Simulation summary

## hydroxylated (101) face of α-cristobalite SiO₂ with 4.9 OH nm⁻² present as single silanols, band of the O-H stretch of hydrogen-bonded OH bonded to Si (2 modes per cell) at the reacting site before the step Hf-O-H* + SiCl4 → Hf-O-SiCl3* + HCl (earlier: HfCl4 binds at O-H and loses Cl as HCl, then H2O replaces the grafted group's Cl with OH, releasing HCl (three times)), cell area 1.6 nm²
r2SCAN+rVV10 results
remark: such values missed their lab check in r2SCAN+rVV10
lowest harmonic normal-mode frequency within the band: 3331 1/cm
harmonic vibrational frequency of the band's highest mode: 3359 1/cm
harmonic vibrational wavenumber for light polarised along the surface normal: 3355 1/cm
harmonic wavenumber ν̃ probed by an in-plane electric field: 3336 1/cm

## gaseous As(OEt)3⁺, doublet, cation of: triethoxyarsine
ωB97X-D3(BJ) results
distance from central As to ligand O: 1.713 Å
O-As-O bond angle: 106 degrees

## Si-doped wurtzite Al₀.₆₇Sc₀.₃₃N with Si on 6.25% of cation sites and charge-compensating vacancies on 2.08% of cation sites, zero stress, one Al₂₈Sc₁₆Si₃N₄₈ special quasirandom structure (SQS)
HSE06 hybrid DFT results
static dielectric tensor component ε11 = ε22 at constant strain (3 ∥ c): 9.50
low-frequency dielectric constant for E ∥ c, clamped cell: 12.87

## pristine (100) surface of TiN, reaction Mo(C6H6)2 → C12H11Mo* + H* (by C-H scission, on the surface's metal atoms), 1.16 nm² supercell
rev-vdW-DF2//r2SCAN+rVV10 results
remark: r2SCAN+rVV10 missed its lab check on barriers; a structure isn't fully relaxed
transition-state energy referenced to the reactants at infinite separation: 0.48 eV